With rev-vdW-DF2, we obtain for cyclo[CCCHCH(O)CH]* → CHCCCHCHO* on Ir(100) a length of the breaking C-C bond at the TS of 2.31 Å, an absolute value of the transition-state imaginary frequency, frozen slab of 357 cm-1, a net Bader charge on the adsorbate in the activated complex of -0.74 e and a ZPE difference between transition state and initial state of -0.10 eV.

With rev-vdW-DF2, we obtain for the decomposition of surface-bound CH2CCHCCH to surface-bound CH2CCH and CHC on aluminum-terminated NiAl(100) a length of the breaking C-C bond at the TS of 2.05 Å, an absolute value of the transition-state imaginary frequency, frozen slab of 378 cm-1, a net Bader charge on the adsorbate in the activated complex of -4.01 e and a ZPE difference between transition state and initial state of -0.08 eV.

Calculations on the reaction C2H6* → 2 CH3* on Al/Cu-terminated η2-CuAl(001) (axes b < c < a) with rev-vdW-DF2 yield a length of the breaking C-C bond at the TS of 2.33 Å, an absolute value of the transition-state imaginary frequency, frozen slab of 596 cm-1, a net Bader charge on the adsorbate in the activated complex of -0.42 e and a ZPE difference between transition state and initial state of -0.17 eV.

Calculations on splitting of CCHCHC(O)CCHCHC* into co-products CCHCHCCO* and CHCHC* on the (111) face of platinum with rev-vdW-DF2 yield a length of the breaking C-C bond at the TS of 2.29 Å, an absolute value of the transition-state imaginary frequency, frozen slab of 405 cm-1, a net Bader charge on the adsorbate in the activated complex of -0.40 e and a ZPE difference between transition state and initial state of -0.06 eV.

Calculations on the reaction CHCHCHCHCHCO* → CHCHCHCHCH* + CO* on Rh(100) with rev-vdW-DF2 yield a length of the breaking C-C bond at the TS of 1.84 Å, an absolute value of the transition-state imaginary frequency, frozen slab of 404 cm-1, a net Bader charge on the adsorbate in the activated complex of -0.62 e and a ZPE difference between transition state and initial state of -0.04 eV.